RPBE + harmonic transition-state theory on rescaled r2SCAN geometries and vibrations predicts that interstitial N (Nᵢ) diffusion in Al1 Ir1 [#221] (remark: not checked against measurements; the real crystal is probably full of vacancies, unlike this ideal one; most of the impurity would be trapped at vacancies, so a measured diffusivity would be lower) has a log10 of the diffusivity in m²/s (100 °C) of -13.3, a log10 of the diffusivity in m²/s (400 °C) of -10.4, a log10 of the diffusivity in m²/s (800 °C) of -9.0, an activation energy of diffusion (Arrhenius slope at 400 °C) of 0.49 eV and a log10 of the diffusion prefactor D0 in m²/s (400 °C) of -6.8.